{"formula": "V_O at the 180° domain wall parallel to (010) in the polar orthorhombic Pca2₁ phase of HfO2", "case": "with the tetragonal pattern kept and the polar layers in register, at +1% biaxial strain across the polar axis, charge +2, defect at (0.25, 0.75, 0.25) of the non-polar parent's cell, 3-fold O site, one defect per 53 Å² of wall, wall moving with oxygen staying in its cation tetrahedron", "xc": "LDA on r2SCAN+rVV10 geometries", "remark": "not checked against measurements; may be far too low, as this method favours a form midway through the step", "barrier for the same area of wall without the defect [eV]": 0.255}